Task: estimate the r2SCAN result for the (110) surface of Sr5Ta2O10 (Cmc21).
Answer: γ_surf 0.87 J/m²

Q: What does Boltzmann equation in the hybrid HSE06 give for pyroxene-type GaBiO3?
A: The κC/(κP + κC) at 300 K (phonon BTE, HSE06) is 16.16 %, the κL,max/κL,min (HSE06, 300 K) is 2.57, the κL along the lowest-κL direction (HSE06, 300 K) is 1.66 W/m·K, the mean phonon Γ/ω (HSE06, 300 K) is 2.7 % and the direction-averaged lattice thermal conductivity κ_lat at 300 K from the HSE06 phonon BTE is 2.88 W/m·K.

Q: What does r²SCAN+rVV10 give for Ba2LaRh (P4/nmm)?
A: The density ρ is 5.06 g/cm³, the energy relative to the most stable decomposition products is 57 meV/atom, the atomisation energy per atom is 3.96 eV atom⁻¹ and the Fermi-level density of states is 0.62 per eV per atom.

Task: estimate the r2SCAN result for Ti4CN3 (R-3m).
Answer: avg. imaginary dielectric constant from band-to-band transitions (800–2500 nm) 16.3, ⟨σ_abs⟩/V over the 700–1350 nm band for a small sphere in H₂O 5.7 μm² per μm³ and ⟨σ_abs⟩/V over the 400–700 nm band for a small sphere in H₂O 28.4 μm² per μm³

Task: estimate the r²SCAN, with independent particles result for TaMoSe4 (P-6m2).
Answer: 365 nm k value of the film 1.40 and film refractive index at 365 nm 3.25

Q: What does r²SCAN+rVV10 give for rock-salt lead polonide?
A: The formation energy per atom is -0.33 eV atom⁻¹.

Task: estimate the r2SCAN result for CaAl2O4 (P63) (temperature: 600).
Answer: lattice thermal conductivity κL in the c direction at 600 K from the phonon BTE with the r2SCAN functional 1.91 W/m·K

Q: What does r²SCAN+rVV10 give for the (11-23) surface of Sr2Zr7O16 (R-3)?
A: The ionization potential (IP) is 6.57 eV.